TlIn2AlF6 (#2) / DFT (r2SCAN) / volume per atom 16.9 Å^3/atom
Tl3TmY2Te6 (#12) / r2SCAN+rVV10 / volume per atom 33.8 Å^3/atom
CaY2Cu (P4/mmm) / DFT (r2SCAN) / volume per atom 29.2 Å^3/atom
ScTi2Nb (#123) / DFT (r2SCAN) / volume per atom 19.4 Å^3/atom